First-principles data

| Formula | Functional | Remark | Result |
|---|---|---|---|
| amorphous B61Si22Ca17 oxide | r2SCAN+rVV10 | a learned potential made the glass | density ρ 2.300 g/cm3; modulus of elasticity in tension 55.0 GPa; average cation CN 3.91; avg. bond length 1.725 Å; formation energy -2.78 eV per atom |
| amorphous Hf₀.₃₆Al₀.₃₃Si₀.₃₁O₁.₈₃₅ | r2SCAN with HSE06's shift | a learned potential made the glass | calculated optical band gap (Tauc) 5.93 eV; n at 633 nm 1.763 |
| amorphous Si₀.₈₇Mg₀.₁₃O₁.₈₇ | r2SCAN+rVV10 | a learned potential made the glass | density ρ 2.267 g/cm3; modulus of elasticity in tension 64.2 GPa; average cation CN 4.03; avg. bond length 1.673 Å; formation energy -2.95 eV per atom |
| amorphous Ge₀.₁₉As₀.₃₅S₀.₄₆ | DFT-HSE06 | a learned potential made the glass | calculated E_gap (excl. tail states) 2.44 eV |
| amorphous As₀.₁₇Te₀.₁₉Se₀.₅₉S₀.₀₅ | DFT-r2SCAN | a learned potential made the glass | ε(0) 15.5 |
| amorphous Ge49Se30S21 | DFT-r2SCAN | a learned potential made the glass | ε(0) 18.9 |
| amorphous Si₀.₅₃Al₀.₂₅Zn₀.₂₂O₁.₆₅₅ | r2SCAN+rVV10 | a learned potential made the glass | density ρ 2.928 g/cm3; modulus of elasticity in tension 82.5 GPa; average cation CN 4.13; avg. bond length 1.753 Å; formation energy -2.77 eV per atom |
| amorphous Zn₀.₄₉In₀.₃₉Al₀.₁₂O₁.₂₅₅ | DFT-r2SCAN | a learned potential made the glass | ε(0) 13.2 |
| amorphous Si-H-B-N (27 at.% H, 21 at.% B and 16 at.% N, balance Si, mass density 2.011 g cm⁻³) | r2SCAN+rVV10 | a learned potential made the glass | modulus of elasticity in tension 89.5 GPa; avg. bond length 1.962 Å; formation energy -0.169 eV per atom; pressure (p) 0.59 GPa |
| amorphous Al₀.₅Si₀.₃Ta₀.₂O₁.₈₅ | a learned potential | - | density ρ 3.703 g/cm3; atomic density (N) 72.46 atoms/nm³; average cation coordination 4.403 |
| amorphous Sn₀.₄₃In₀.₂₆Al₀.₂Zn₀.₁₁O₁.₆₆ | r2SCAN with HSE06's shift | a learned potential made the glass | calculated optical band gap (Tauc) 2.52 eV; n at 633 nm 2.002 |
| amorphous Ge₀.₂₃Sb₀.₁₁Se₀.₄₂S₀.₂₄ | r2SCAN with HSE06's shift | a learned potential made the glass; this method failed a lab check: Tauc gap, between like materials | calculated optical band gap (Tauc) 1.86 eV |